First-principles data

Calculations on the (100) face of PbFCl-type BaHCl (4.3 Å thick film) with PBEsol yield a film thickness measured between the outermost atomic centers of 2.648 Å and a shortest interatomic distance of 2.530 Å.